Calculated properties

tetragonal Ta2Ru3 (No. 139); r2SCAN; density of states within about 0.4 eV of the Fermi level: 0.620 states/eV per atom
ScPt2Zn (P4/mmm), neutral Zn-on-Pt antisite, 32-atom cell; r2SCAN; density of states within about 0.4 eV of the Fermi level: 0.282 states/eV per atom
monoclinic Bi5S7 (No. 12); BLYP; density of states within about 0.4 eV of the Fermi level: 0.305 states/eV per atom
tetragonal BaMn2PAs (No. 107), Ge dopant on an As site (GeAs), 1 in 5; LDA (remark: doubtful: the cells may be in different spin or electronic states, so their differences needn't come from the stated change); density of states within about 0.4 eV of the Fermi level: 0.771 states/eV per atom
orthorhombic BaZn5 (No. 63), Ca dopant on a Ba site (CaBa), 1 in 4; r2SCAN+D3(BJ)-ATM; density of states within about 0.4 eV of the Fermi level: 0.364 states/eV per atom
orthorhombic Ni5CuGe2 (No. 55), neutral Cu vacancy (VCu), 32-atom cell; HSE06; density of states within about 0.4 eV of the Fermi level: 0.298 states/eV per atom
hexagonal BaAuGe (No. 194); HISS; density of states within about 0.4 eV of the Fermi level: 0.593 states/eV per atom
monoclinic VWRu2Ni4Si10 (No. 5); r2SCAN; density of states within about 0.4 eV of the Fermi level: 0.267 states/eV per atom; energy of mixing from WRuNi2Si5 and VRuNi2Si5 in the Imm2 structure: -5.892 meV/atom
Pt2Co3NiCu6 (Cm); PBEsol; density of states within about 0.4 eV of the Fermi level: 0.957 states/eV per atom; spin polarisation near the Fermi level: -53.23 %; largest spin moment on one atom: 1.569 μB; energy of mixing from PtNi2Cu3 and PtCo2Cu3 in the Amm2 structure: 2.748 meV/atom
Mo2CoAl9 (P1); r2SCAN; density of states within about 0.4 eV of the Fermi level: 0.468 states/eV per atom
CaMgSn6 (P4/mmm), neutral Sn vacancy (next to 2 Ca, 2 Mg and 8 Sn), 32-atom cell; HSEsol; density of states within about 0.4 eV of the Fermi level: 0.411 states/eV per atom
TaNbMo2 (P4/mmm), W substituting for Mo, 25% W; optB88-vdW; density of states within about 0.4 eV of the Fermi level: 0.716 states/eV per atom